Computed values

Q: What does r²SCAN ΔSCF give for an O atom (bonded to 3 Ta at 1.98 to 2.18 Å; 4.8 Å into the amorphous Ta2O5 from the electrode's outer plane) in a stack of amorphous Ta2O5 between TiN(001) electrodes with 5.2 more O per nm² (remark: atoms' shifts narrowly missed their lab check; one small model of the interface; the oxide's binding energies are probably too high)?
A: The O 1s XPS peak position in binding energy (E_F = 0, calibrated to one measured peak) is 530.57 eV.

Task: estimate the PBEsol ΔSCF on r²SCAN+rVV10 geometries result for a surface O atom (bonded to H and Hf, and to Mo of the adsorbate; accepting an H bond from O; 0.1 Å above the adsorbate-free surface's top heavy atom) beside intact adsorbed MoO2Cl2 on monoclinic HfO2(-111) hydroxylated to 2.3 bridged and 2.3 terminal OH groups/nm² (adsorbate coverage of 0.76 per nm²) (remark: its lab check passed, but had no case like this).
Answer: O 1s BE (vs. E_vac of the adsorbate-free surface, one-point calibration to experiment) 536.83 eV and O 1s BE shift from the substrate signal 1.48 eV

Task: estimate the r²SCAN ΔSCF on r²SCAN+rVV10 geometries result for a surface O atom (bonded to Si, and to Hf of the adsorbate; 0.4 Å below the adsorbate-free surface's top heavy atom) beside the adsorbed product of the step Hf-O-H* + SiCl4 → Hf-O-SiCl3* + HCl (earlier: HfCl4 binds at O-H and loses Cl as HCl, then H2O replaces the grafted group's Cl with OH, releasing HCl (three times)) on SiO2(101) (α-cristobalite, single SiOH: 4.9 nm⁻²) (adsorbate coverage of 0.61 per nm²) (remark: its lab check passed, but had no case like this; the product may have lower forms).
Answer: O 1s BE (vs. E_vac of the adsorbate-free surface, one-point calibration to experiment) 537.25 eV, O 1s BE shift from the substrate signal -0.72 eV, initial-state part of BE(O 1s) − BE(substrate O 1s) -0.14 eV and O 1s XPS shift due to final-state effects, measured from the substrate's own peak -0.58 eV

Q: What does RPBE ΔSCF on r²SCAN+rVV10 geometries give for an O atom (in OH; bonded to H, and to 3 Co of the surface) of reacted MeSO3H (split into CH3O2S (on Co) and OH (on Co)) on bare Co(0001) (coverage 1.19 per nm²) (remark: its lab check passed, but had no case like this; other products may be lower)?
A: The BE(O 1s) relative to the Fermi edge with single-line experimental calibration is 531.61 eV.

Q: What does r²SCAN ΔSCF on r²SCAN+rVV10 geometries give for an O atom (in C4H12HfO4; bonded to C and Hf; O-C 1.40 Å, O-Hf 1.95 Å) of reacted Hf(OMe)4 (inserted into a surface Ge-Si bond) on Si0.5Ge0.5(100)(2×1) surface with one hydrogen atom bonded to each end of every dimer (adsorbate coverage of 0.82 per nm²) (remark: its lab check passed, but had no case like this; one random arrangement of the alloy; other products may be lower)?
A: The O 1s BE (vs. E_vac of the adsorbate-free surface, one-point calibration to experiment) is 535.95 eV.

Task: estimate the PBEsol ΔSCF on r²SCAN+rVV10 geometries result for an O atom (bonded to H and C) of gaseous 2,2,2-trifluoroethanol (CF3CH2OH) (molecule in isolation).
Answer: O 1s binding energy (referenced to the vacuum level, calibrated to one measured line) 539.89 eV and O 1s core-level shift with respect to O bound to 2 H atoms in gaseous H2O -0.01 eV

Q: What does PBEsol ΔSCF on r²SCAN+rVV10 geometries give for an O atom (in C10H14CuO4; bonded to C, and to 2 Mo of the surface; O-C 1.32 Å, O-surface Mo 2.17 to 2.22 Å) of the adsorbed product of the step Cu(acac)2 → Cu(acac)* + acac* on pristine Mo(110) (adsorbate coverage of 0.89 per nm²) (remark: its lab check passed, but had no case like this; the product may have lower forms)?
A: The BE(O 1s) relative to the Fermi edge with single-line experimental calibration is 532.34 eV.

Task: estimate the r²SCAN ΔSCF on r²SCAN+rVV10 geometries result for an O atom (bonded to C; accepting an H bond from O) of intact adsorbed acetylacetone (enol) on Ir(111), with a quarter layer of O in fcc hollows (2×2) (coverage 0.98 per nm²) (remark: its lab check passed, but had no case like this; a bond of the surface opens).
Answer: BE(O 1s) relative to the Fermi edge with single-line experimental calibration 530.54 eV